Computed values

Formula & Space group & Functional & Daylight transmittance of a 10 nm film [%] & Width of the hyperbolic frequency range [eV] & Average interband dielectric loss factor ε″ over the 800–2500 nm band \\
\hline
Ba3Au2 & R-3m & r2SCAN+rVV10 & 54 & 0.00 & 25 \\
Cu4TeSe2S & I-4 & DFT-r2SCAN & 86 & 0.00 & 20 \\